Computed values

formula & space group & system & method & remark & substitutional energy [eV] \\
\hline
Zr$_2$CN & R$\bar{3}$m & $\mathrm{B_{C}}$, 1 in every 8 substituted & r2SCAN meta-GGA & - & 1.13 \\
Ba2AgAuBi2 & P-6m2 & Mg substituting for Au, 1 in 4 & DFT-LDA & doubtful & 0.58 \\